Simulation summary

Compound & Case & Method & Remark & Fermi level above the conduction band edge (undoped host with as many electrons in rigid bands) [eV] & Density of states at the Fermi level (undoped host with as many electrons in rigid bands) [per eV per cm³] \\
\hline
Sn-doped InAs (F-43m, 2.8×10²⁰ cm⁻³, 1.56% of In sites substituted) & periodic array of neutral dopants, at the undoped r2SCAN+rVV10 lattice, no spin-orbit coupling & TASK on r²SCAN geometries & not checked against measurements & 1.131 & 1.2e+21 \\